DFT-r2SCAN predicts that tetragonal LaAl8 [I4/mmm, tetragonal] has an elastic constant (C11) of 99.5 GPa, an elastic constant (C12) of 39.6 GPa, an elastic constant (C13) of 54.6 GPa, an elastic constant (C33) of 93.4 GPa, an elastic constant (C44) of 34.1 GPa and an elastic constant (C66) of 14.7 GPa.
r2SCAN+U gives monoclinic AgBiCuF6 [C2/c, monoclinic] a field gradient Vzz (Ag) of 5.94 ×10²¹ V/m², a field gradient's asymmetry (Ag) of 0.80, a field gradient Vzz (Bi) of 22.3 ×10²¹ V/m², a field gradient's asymmetry (Bi) of 0.70, a quadrupole coupling size (Bi) of 228 MHz and a highest NQR line (Bi) of 36.4 MHz.
r2SCAN+rVV10 gives Mn2Ga2S5 [P-3m1] a bulk over shear modulus of 1.85, a longitudinal sound speed of 4.61 km/s, a transverse sound speed of 2.58 km/s, a mean sound speed of 2.88 km/s, a Debye temperature of 317 K and a minimum lattice thermal conductivity of 0.74 W/(m K).
DFT-r2SCAN predicts that BaRuTeO6 [P312] has an electron mass (in the ab plane) of 49 m_e.
DFT-r2SCAN gives Na3Ti2O2(PO4)2F [Fmm2] an electrons per atom (filled shells, Ti 3d) of 2.0, a band centre from the valence band top (filled shells, Ti 3d) of -2.69 eV, an electrons per atom (filled shells, P 3p) of 1.0, a band centre from the valence band top (filled shells, P 3p) of -5.10 eV, an electrons per atom (filled shells, O 2p) of 5.0 and a band centre from the valence band top (filled shells, O 2p) of -2.45 eV.
DFT-r2SCAN predicts that V2MoRh [Cmcm] has an interband ε2 (0.5 eV) of 84, an interband ε2 (0.75 eV) of 65, an interband ε2 (1 eV) of 55, an interband ε2 (1.25 eV) of 50, an interband ε2 (1.5 eV) of 50 and an interband ε2 (2 eV) of 43.
r2SCAN+rVV10 gives monoclinic KAgSbSe3 [P21/m, monoclinic] an interband ε2 (0.5 eV) of 19, an interband ε2 (0.75 eV) of 12, an interband ε2 (1 eV) of 5.5, an interband ε2 (1.25 eV) of 4.1, an interband ε2 (1.5 eV) of 1.9 and an interband ε2 (2 eV) of 1.5.
DFT-r2SCAN gives monoclinic Y3CoSn [P21/m, monoclinic] a field gradient Vzz (Co) of -0.55 ×10²¹ V/m², a field gradient's asymmetry (Co) of 0.60, a quadrupole coupling size (Co) of 5.57 MHz, a highest NQR line (Co) of 1.15 MHz, a field gradient Vzz (Sn) of -2.64 ×10²¹ V/m² and a field gradient's asymmetry (Sn) of 0.89.
DFT-r2SCAN gives orthorhombic AgTiF5 [Immm, orthorhombic] an electrons per atom (filled shells, Ag 4d) of 9.9, a band centre from the valence band top (filled shells, Ag 4d) of -0.75 eV, an electrons per atom (filled shells, Ti 3d) of 1.7, a band centre from the valence band top (filled shells, Ti 3d) of -5.58 eV, an electrons per atom (filled shells, F 2p) of 5.5 and a band centre from the valence band top (filled shells, F 2p) of -4.53 eV.
DFT-r2SCAN predicts that spinel CuCrTiS4 [Imma, orthorhombic] has a bulk over shear modulus of 2.27, a longitudinal sound speed of 6.24 km/s, a transverse sound speed of 3.29 km/s, a mean sound speed of 3.67 km/s, a Debye temperature of 421 K and a minimum lattice thermal conductivity of 1.1 W/(m K).
DFT-r2SCAN predicts that rhombohedral Zr2IrAl3 [R-3m, rhombohedral] has a shear modulus of 99.2 GPa, a Young's modulus of 245 GPa, a Poisson ratio of 0.24, a density of 7.41 g/cm³, a hydrostatic bulk modulus of 155 GPa and a universal anisotropy index of 0.02.
DFT-r2SCAN predicts that monoclinic Nb2VC2 [C2/m, monoclinic] has a plasma frequency of 3.78 eV, a rms Fermi velocity of 4.04 ×10⁵ m/s, a resistivity times mean free path of 14.9 ×10⁻¹⁶ Ω m², a lowest plasma frequency of 3.36 eV, a highest plasma frequency of 4.24 eV and a resistivity times mean free path along best axis of 12.4 ×10⁻¹⁶ Ω m².